When tetragonal Zr₁₀CoSb₅ (I422, No. 97) is calculated with DFT-r2SCAN, the electrons per atom (filled shells, Zr 4d) is 3.2, the band centre from the Fermi level (filled shells, Zr 4d) is -1.74 eV, the electrons per atom (filled shells, Co 3d) is 7.7, the band centre from the Fermi level (filled shells, Co 3d) is -2.37 eV, the electrons per atom (filled shells, Sb 5s) is 1.4 and the band centre from the Fermi level (filled shells, Sb 5s) is -10.30 eV.

We ran DFT-r2SCAN on LaIr3P2 (C2/m) and found that its electrons per atom (filled shells, La 5d) is 2.3, its band centre from the Fermi level (filled shells, La 5d) is -3.64 eV, its electrons per atom (filled shells, La 4f) is 0.3, its band centre from the Fermi level (filled shells, La 4f) is -2.34 eV, its electrons per atom (filled shells, Ir 5d) is 7.9 and its band centre from the Fermi level (filled shells, Ir 5d) is -3.45 eV.

We ran DFT-r2SCAN on tetragonal Ta₄MnSi (P4/mcc, No. 124) and found that its electrons per atom (filled shells, Ta 5d) is 4.0, its band centre from the Fermi level (filled shells, Ta 5d) is -2.17 eV, its electrons per atom (filled shells, Mn 3d) is 5.7, its band centre from the Fermi level (filled shells, Mn 3d) is -2.25 eV, its electrons per atom (filled shells, Si 3p) is 3.0 and its band centre from the Fermi level (filled shells, Si 3p) is -4.17 eV.

We ran DFT-r2SCAN on triclinic RuMo₂Se₄ (P1̄, No. 2) and found that its electrons per atom (filled shells, Ru 4d) is 7.0, its band centre from the valence band top (filled shells, Ru 4d) is -3.00 eV, its electrons per atom (filled shells, Mo 4d) is 5.1, its band centre from the valence band top (filled shells, Mo 4d) is -2.84 eV, its electrons per atom (filled shells, Se 4p) is 4.3 and its band centre from the valence band top (filled shells, Se 4p) is -3.28 eV.

We ran DFT-r2SCAN on rhombohedral YMg₂Al₉ (R3̄m, No. 166) and found that its electrons per atom (filled shells, Y 4d) is 2.3, its band centre from the Fermi level (filled shells, Y 4d) is -2.12 eV, its electrons per atom (filled shells, Al 3p) is 2.3 and its band centre from the Fermi level (filled shells, Al 3p) is -3.89 eV.

We ran DFT-r2SCAN on orthorhombic La₂Pd₄Ga₃ (Cmce, No. 64) and found that its electrons per atom (filled shells, Ga 4s) is 1.2, its band centre from the Fermi level (filled shells, Ga 4s) is -6.62 eV, its electrons per atom (filled shells, Ga 4p) is 2.1 and its band centre from the Fermi level (filled shells, Ga 4p) is -2.82 eV.

We ran DFT-r2SCAN on Rh2Pt (Immm) and found that its electrons per atom (filled shells, Rh 4d) is 8.2, its band centre from the Fermi level (filled shells, Rh 4d) is -2.99 eV, its electrons per atom (filled shells, Pt 5d) is 8.8 and its band centre from the Fermi level (filled shells, Pt 5d) is -3.97 eV.

We ran r2SCAN+rVV10 on monoclinic RhAu₂Bi₄ (C2/m, No. 12) and found that its electrons per atom (filled shells, Bi 6p) is 3.1 and its band centre from the Fermi level (filled shells, Bi 6p) is -3.31 eV.